AlBP2 (space group P-4m2), +0.5% biaxial strain in the (001) plane by DFT-r2SCAN → strain normal to the (001) plane -0.289 %
Nb4N5 (space group I4/m), -1.6% biaxial strain in the (001) plane by DFT-r2SCAN → strain normal to the (001) plane 0.706 %
tetragonal Ti2CuPd5 (space group I4/mmm, #139), under biaxial strain of -3.6% in the (001) plane by DFT-r2SCAN → strain normal to the (001) plane 3.995 %
tetragonal Nb3Ru4Cu (space group I4/mmm, #139), under biaxial strain of -2.4% in the (001) plane by DFT-r2SCAN → strain normal to the (001) plane 2.563 %
tetragonal Ba3Ti2S6 (space group I4/mmm, #139), under biaxial strain of +1% in the (001) plane by DFT-PBEsol → strain normal to the (001) plane -0.595 %
tetragonal InGa2P3 (space group I-4m2, #119), under biaxial strain of +1.2% in the (001) plane by DFT-r2SCAN → strain normal to the (001) plane -1.119 %
tetragonal LaTaO4 (space group I41/a, #88), under biaxial strain of +2.4% in the (001) plane by DFT-HSE06 → strain normal to the (001) plane -1.899 %
ThCr2Si2-type LaNi2As2, under biaxial strain of -1.5% in the (001) plane by DFT-r2SCAN → strain normal to the (001) plane 3.047 %
tetragonal TiRh2Al3 (space group P4/mmm, #123), under biaxial strain of +1.5% in the (001) plane by DFT-r2SCAN → strain normal to the (001) plane -1.690 %
tetragonal BaCu2S2 (space group I41/amd, #141), under biaxial strain of -3% in the (001) plane by DFT-r2SCAN → strain normal to the (001) plane 1.888 %
tetragonal SrNiSi (space group P4/nmm, #129), under biaxial strain of -0.5% in the (001) plane by DFT-r2SCAN → strain normal to the (001) plane 0.478 %
tetragonal Ga3P2As (space group I-4m2, #119), under biaxial strain of -1% in the (001) plane by DFT-r2SCAN → strain normal to the (001) plane 0.859 %